[ωB97M-V//ωB97X-D3(BJ)] gaseous Mn(SiH3)(CO)4, name: tetracarbonyl(silyl)manganese: Mn 3d share of the orbital emptied by vertical ionization = 80 %, O 2p share of the orbital emptied by vertical ionization = 9 %, C 2p share of the orbital emptied by vertical ionization = 6 %, root-mean-square radius of the orbital emptied by vertical ionization = 1.4 Å